At the r2SCAN level, Mg2Pt3Ge in R-3m, No. 166 shows an average volume of magnesium atoms by Bader partitioning of 6.2 Å3, an average volume of platinum atoms by Bader partitioning of 24.3 Å3 and an average volume of germanium atoms by Bader partitioning of 14.2 Å3.

At the r2SCAN level, Co2RhIr3 in R-3m, No. 166 shows an average volume of cobalt atoms by Bader partitioning of 10.3 Å3, an average volume of rhodium atoms by Bader partitioning of 13.3 Å3 and an average volume of iridium atoms by Bader partitioning of 15.2 Å3.

At the r2SCAN level, Sc2MgAu3 in P-3m1 shows an average volume of scandium atoms by Bader partitioning of 10.8 Å3, an average volume of magnesium atoms by Bader partitioning of 6.0 Å3 and an average volume of gold atoms by Bader partitioning of 28.3 Å3.

According to r²SCAN+rVV10, AgReBr6 in R-3, No. 148 has an average volume of silver atoms by Bader partitioning of 19.1 Å3, an average volume of rhenium atoms by Bader partitioning of 14.5 Å3 and an average volume of bromine atoms by Bader partitioning of 30.0 Å3.

According to r²SCAN+rVV10, BeSnF4 in P21/m, No. 11 has an average volume of beryllium atoms by Bader partitioning of 1.3 Å3, an average volume of tin atoms by Bader partitioning of 21.9 Å3 and an average volume of fluorine atoms by Bader partitioning of 14.9 Å3.

According to r2SCAN, BaNi2P4 in Fddd, No. 70 has an average volume of barium atoms by Bader partitioning of 23.3 Å3, an average volume of nickel atoms by Bader partitioning of 13.0 Å3 and an average volume of phosphorus atoms by Bader partitioning of 18.1 Å3.

At the r²SCAN+rVV10 level, IrHCl4 in C2/c, No. 15 shows an average volume of iridium atoms by Bader partitioning of 14.9 Å3, an average volume of hydrogen atoms by Bader partitioning of 2.7 Å3 and an average volume of chlorine atoms by Bader partitioning of 26.2 Å3.

At the r2SCAN level, Sm2ReO5 in P4/n, No. 85 shows an average volume of samarium atoms by Bader partitioning of 14.9 Å3, an average volume of rhenium atoms by Bader partitioning of 12.4 Å3 and an average volume of oxygen atoms by Bader partitioning of 13.0 Å3.

According to r2SCAN, ScTi2GaC in P4/mmm, No. 123 has an average volume of scandium atoms by Bader partitioning of 10.6 Å3, an average volume of titanium atoms by Bader partitioning of 11.6 Å3, an average volume of gallium atoms by Bader partitioning of 28.1 Å3 and an average volume of carbon atoms by Bader partitioning of 14.6 Å3.

According to r2SCAN, CuAu4Zn3 in I4/mmm has an average volume of copper atoms by Bader partitioning of 11.3 Å3, an average volume of gold atoms by Bader partitioning of 19.5 Å3 and an average volume of zinc atoms by Bader partitioning of 11.1 Å3.

At the r2SCAN level, ZrTi5Mn4 in P4/mmm, No. 123 shows an average volume of zirconium atoms by Bader partitioning of 22.4 Å3, an average volume of titanium atoms by Bader partitioning of 11.4 Å3 and an average volume of manganese atoms by Bader partitioning of 17.5 Å3.

At the r²SCAN+rVV10 level, YBi (yttrium bismuthide) in P63/mmc, No. 194 shows an average volume of yttrium atoms by Bader partitioning of 17.7 Å3 and an average volume of bismuth atoms by Bader partitioning of 46.3 Å3.

At the r2SCAN level, LuFeC2 in Amm2, No. 38 shows an average volume of lutetium atoms by Bader partitioning of 12.7 Å3, an average volume of iron atoms by Bader partitioning of 12.0 Å3 and an average volume of carbon atoms by Bader partitioning of 10.8 Å3.

At the r²SCAN+rVV10 level, K8H3Br4Cl in R-3m, No. 166 shows an average volume of potassium atoms by Bader partitioning of 23.1 Å3, an average volume of hydrogen atoms by Bader partitioning of 25.7 Å3, an average volume of bromine atoms by Bader partitioning of 45.5 Å3 and an average volume of chlorine atoms by Bader partitioning of 38.0 Å3.

According to r²SCAN+rVV10, MgCdInCl5 in C2/c, No. 15 has an average volume of magnesium atoms by Bader partitioning of 5.6 Å3, an average volume of cadmium atoms by Bader partitioning of 19.6 Å3, an average volume of indium atoms by Bader partitioning of 30.4 Å3 and an average volume of chlorine atoms by Bader partitioning of 31.2 Å3.

According to r2SCAN, Ta4Rh5 in I4/mmm has an average volume of tantalum atoms by Bader partitioning of 14.4 Å3 and an average volume of rhodium atoms by Bader partitioning of 16.3 Å3.

According to r²SCAN+rVV10, C14H14F3NO3 in P-1, No. 2 has an average volume of carbon atoms by Bader partitioning of 9.0 Å3, an average volume of hydrogen atoms by Bader partitioning of 5.7 Å3, an average volume of oxygen atoms by Bader partitioning of 16.8 Å3, an average volume of nitrogen atoms by Bader partitioning of 13.4 Å3 and an average volume of fluorine atoms by Bader partitioning of 14.7 Å3.

At the r2SCAN level, Ti2Ta4C3Sb3 in C2/c, No. 15 shows an average volume of titanium atoms by Bader partitioning of 9.6 Å3, an average volume of tantalum atoms by Bader partitioning of 13.5 Å3, an average volume of carbon atoms by Bader partitioning of 12.6 Å3 and an average volume of antimony atoms by Bader partitioning of 25.0 Å3.

At the r²SCAN+rVV10 level, NaMgInBr6 in P-31c shows an average volume of sodium atoms by Bader partitioning of 9.8 Å3, an average volume of magnesium atoms by Bader partitioning of 5.9 Å3, an average volume of indium atoms by Bader partitioning of 15.0 Å3 and an average volume of bromine atoms by Bader partitioning of 37.7 Å3.

At the r²SCAN+rVV10 level, HgSb2F12 in P-1 shows an average volume of mercury atoms by Bader partitioning of 17.6 Å3, an average volume of antimony atoms by Bader partitioning of 8.3 Å3 and an average volume of fluorine atoms by Bader partitioning of 14.6 Å3.

At the r2SCAN level, Ca2Ni4AsP3 in P-4m2, No. 115 shows an average volume of calcium atoms by Bader partitioning of 12.2 Å3, an average volume of nickel atoms by Bader partitioning of 12.7 Å3, an average volume of arsenic atoms by Bader partitioning of 17.3 Å3 and an average volume of phosphorus atoms by Bader partitioning of 18.3 Å3.

According to r2SCAN, Ti4Au2CN in P-3m1, No. 164 has an average volume of titanium atoms by Bader partitioning of 9.4 Å3, an average volume of gold atoms by Bader partitioning of 23.4 Å3, an average volume of carbon atoms by Bader partitioning of 12.8 Å3 and an average volume of nitrogen atoms by Bader partitioning of 11.5 Å3.

At the r²SCAN+U level, RbFeCrF6 in C2, No. 5 shows an average volume of rubidium atoms by Bader partitioning of 26.9 Å3, an average volume of iron atoms by Bader partitioning of 10.2 Å3, an average volume of chromium atoms by Bader partitioning of 7.5 Å3 and an average volume of fluorine atoms by Bader partitioning of 15.7 Å3.

According to r2SCAN, Mg4PdPt in C2/m, No. 12 has an average volume of magnesium atoms by Bader partitioning of 7.0 Å3, an average volume of palladium atoms by Bader partitioning of 37.5 Å3 and an average volume of platinum atoms by Bader partitioning of 40.1 Å3.

According to r2SCAN, PtTl2 in I4/mcm, No. 140 has an average volume of platinum atoms by Bader partitioning of 21.1 Å3 and an average volume of thallium atoms by Bader partitioning of 23.3 Å3.

According to r2SCAN, Ti4Pd5Al in Pmmm has an average volume of titanium atoms by Bader partitioning of 10.7 Å3, an average volume of palladium atoms by Bader partitioning of 20.1 Å3 and an average volume of aluminum atoms by Bader partitioning of 9.5 Å3.

According to r2SCAN, Li8HgAl2 in R-3m, No. 166 has an average volume of lithium atoms by Bader partitioning of 4.0 Å3, an average volume of mercury atoms by Bader partitioning of 55.9 Å3 and an average volume of aluminum atoms by Bader partitioning of 49.5 Å3.

According to r²SCAN+U+rVV10, KCuMnCl5 in C2/c, No. 15 has an average volume of potassium atoms by Bader partitioning of 20.9 Å3, an average volume of copper atoms by Bader partitioning of 13.7 Å3, an average volume of manganese atoms by Bader partitioning of 11.0 Å3 and an average volume of chlorine atoms by Bader partitioning of 30.2 Å3.

At the r²SCAN+rVV10 level, C18H34N4O10U in P-1 shows an average volume of nitrogen atoms by Bader partitioning of 8.2 Å3, an average volume of hydrogen atoms by Bader partitioning of 6.5 Å3, an average volume of uranium atoms by Bader partitioning of 14.6 Å3, an average volume of carbon atoms by Bader partitioning of 8.2 Å3 and an average volume of oxygen atoms by Bader partitioning of 16.1 Å3.

At the r2SCAN level, Mg5Ag2In2 in Cmce shows an average volume of magnesium atoms by Bader partitioning of 7.9 Å3, an average volume of silver atoms by Bader partitioning of 36.6 Å3 and an average volume of indium atoms by Bader partitioning of 43.6 Å3.

According to r2SCAN, VWCrRh9 in R3m, No. 160 has an average volume of vanadium atoms by Bader partitioning of 9.2 Å3, an average volume of tungsten atoms by Bader partitioning of 12.9 Å3, an average volume of chromium atoms by Bader partitioning of 9.7 Å3 and an average volume of rhodium atoms by Bader partitioning of 14.7 Å3.

At the r2SCAN level, Cr2Rh3Ir3 in Pm, No. 6 shows an average volume of chromium atoms by Bader partitioning of 9.1 Å3, an average volume of rhodium atoms by Bader partitioning of 14.1 Å3 and an average volume of iridium atoms by Bader partitioning of 16.1 Å3.